DFT results

WC predicts that the (100) face of Sn5In2 (Immm) (6.7-Å-thick slab) has a work function of 3.98 eV. vdW-DF2 predicts that a (001)-oriented film of Cu4MgP2 (≈9-Å-thick layer, indices in the ordered crystal's lattice basis) has a work function of 5.11 eV. DFT-HSE06 predicts that a (110) film of HfZr2Ag (about 9 Å thick, with Ti for the outermost Zr) has a work function of 3.38 eV. vdW-DF3-opt2 predicts that the (101) face of PtFeHf4 (P4/mcc) (8.3-Å-thick slab) has a work function of 4.10 eV. DFT-PBEsol predicts that the (010) surface of HfZr3N2 (Amm2) (3.8 Å film) has a work function of 3.60 eV. SOGGA predicts that the (110) surface of Zr5C2N3 (I4/mmm) (4.6 Å film) has a work function of 2.47 eV. DFT (LDA) predicts that the (100) surface of CrIr2Rh (I4/mmm) (7.5 Å film) has a work function of 5.03 eV. vdW-DF-C09 gives a two-dimensional (2D) nanosheet of scandium monochloride (R-3m) (3-layer) a work function of 4.48 eV. r2SCAN+D3(BJ) gives the (010) face of AuPdCs2O4 (Amm2) (7.8-Å-thick slab) a work function of 3.78 eV. DFT-PBEsol predicts that the (100) surface of RuRh3 (I4/mmm) (9.4 Å film) has a work function of 5.15 eV. rVV10 gives the (110) surface of PtNi4Cu4 (I4/mmm) (10.7 Å film) (remark: doubtful) a work function of 5.16 eV. DFT-PBEsol gives the (100) face of ZrYAs (I4/mmm) (6.1-Å-thick slab) a work function of 3.34 eV. DFT-HSE06 gives the (001) surface of Ti6C2O (P42/mnm) (18.3 Å film) a work function of 3.15 eV. DFT-PBEsol predicts that the (10-10) surface of Mg2Y3In (P-3m1) (9.1 Å film) has a work function of 3.35 eV. vdW-DF3-opt1 gives the (100) surface of PtAg3 (I4/mmm) (6.1 Å film) a work function of 4.94 eV. DFT-r2SCAN predicts that the (110) face of Heusler GaNi2Sc (8.4-Å-thick slab) has a work function of 3.80 eV.